DFT results

## TiC (space group Fm-3m), B trapped at a vacancy of Ti
PBEsol on rescaled r²SCAN geometries results
remark: not checked against measurements; the lone vacancy reconstructs, with host C displaced off the lattice sites
common logarithm of the vacancy content per matrix atom that puts half of the B in B–vacancy complexes at 100 °C: -35.8
common logarithm of the vacancy content per matrix atom that puts half of the B in B–vacancy complexes at 400 °C: -20.2
common logarithm of the vacancy content per matrix atom that puts half of the B in B–vacancy complexes at 800 °C: -13.0

## tantalum nitride (space group P-6m2), B at a vacancy trap on the Ta sublattice
DFT (r2SCAN) results
remark: not checked against measurements
common logarithm of the vacancy content per matrix atom that puts half of the B in B–vacancy complexes at 100 °C: -55.6
common logarithm of the vacancy content per matrix atom that puts half of the B in B–vacancy complexes at 400 °C: -31.0
common logarithm of the vacancy content per matrix atom that puts half of the B in B–vacancy complexes at 800 °C: -19.6

## TiN (space group Fm-3m), B trapped at a vacancy of Ti
RPBE on rescaled r²SCAN geometries results
remark: not checked against measurements
common logarithm of the vacancy content per matrix atom that puts half of the B in B–vacancy complexes at 100 °C: -47.9
common logarithm of the vacancy content per matrix atom that puts half of the B in B–vacancy complexes at 400 °C: -26.7
common logarithm of the vacancy content per matrix atom that puts half of the B in B–vacancy complexes at 800 °C: -16.8